First-principles data

Q: What does HSE06 give for tetragonal PbGe₄SeTe₄ (I4/mmm)?
A: The atomic volume is 27.2 Å3/atom.